Simulation summary

formula	space group	method	result
FrFeF3	Ama2	r²SCAN+U	calculated density 6.39 g/cc; signed distance to the hull of all other phases (positive above) 7 meV/atom
rhombohedral Rb₃NaCoH₆	R3̄m, #166	r²SCAN	calculated density 2.47 g/cc; cohesion energy 2.20 eV atom⁻¹; density of states at the Fermi level 0.25 per eV per atom
hexagonal CaNpF₆	P6̄m2, #187	r²SCAN+rVV10	calculated density 6.69 g/cc; cohesion energy 5.59 eV atom⁻¹
orthorhombic MnC₂O₅	Fdd2, #43	PBE	calculated density 1.86 g/cc; signed distance to the hull of all other phases (positive above) 93 meV/atom; cohesion energy 5.71 eV atom⁻¹